compound & symmetry & case & method & remark & result \\
\hline
Mg2Zr3N5(100) & C2/m, no. 12 & - & r²SCAN & - & γ_surf 1.65 J/m2 \\
MoSb2O8 & P-1, no. 2 & - & r²SCAN & - & shear modulus G 81 GPa; tensile modulus 195 GPa \\
Ti3PtC2 & P63/mmc, no. 194 & - & r²SCAN & - & bulk elastic modulus 222 GPa \\
W2SiO6 & P21/c, no. 14 & - & r2SCAN+U & - & formation energy -2.25 eV atom⁻¹ \\
BeInAl2AsSe3S & P1, no. 1 & - & r²SCAN & - & shear modulus G 29 GPa; tensile modulus 73 GPa \\
K2NaYF6 & P21/c & - & r2SCAN+rVV10 & - & shear modulus G 19 GPa; tensile modulus 49 GPa \\
LaOs2B2(111) & Fddd, no. 70 & - & r2SCAN+rVV10 & - & γ_surf 1.98 J/m2 \\
Ti2Ru2Pt2Al & I4/mmm, no. 139 & - & r²SCAN & - & shear modulus G 75 GPa; tensile modulus 203 GPa \\
Li2Ca9PbNi4Si8O32 & P1 & - & r²SCAN & - & bulk elastic modulus 103 GPa \\
Li3Ta8Ir8Al3Sn5 & Cm & (100) surface & r²SCAN & may be polar & γ_surf 2.24 J/m2 \\
BaSrBi6 & Cm & - & r2SCAN+rVV10 & - & V/N 36.0 Å^3/atom \\
Sn(PO4)F & C2/c & - & r²SCAN & - & D_calc 4.21 g/cm3; energy relative to the most stable decomposition products -6 meV per atom; cohesion energy 4.99 eV atom⁻¹ \\
Sm2Ir2O7 & Fd-3m & - & r²SCAN & 4f moments left out; the magnetic order is undecided & magnetic moment per atom 0.18 μB/atom \\
ZrTa8S & P4/nmm & - & r²SCAN & - & shear modulus G 57 GPa; tensile modulus 148 GPa \\
Pb2PtSn3O12 & P2/c & - & HSE06 & - & calculated minimum vertical gap between the valence and conduction bands 1.59 eV; calculated energy gap including spin-orbit interaction 1.34 eV \\
Cu4ScSe4(0001) & P-3m1, no. 164 & - & r²SCAN & - & γ_surf 0.21 J/m2 \\